Within PET-OMat-S+D3(BJ) (machine-learned potential), Cs₄MnAs₂Cl₁₂ (R-3m) (ε_[1-100] = -1.5%, uniaxial) is found to have an energy difference ΔE with respect to the unstrained lattice of 0.556 meV atom⁻¹ and an axial stress under uniaxial loading (tensile positive) of -0.417 GPa.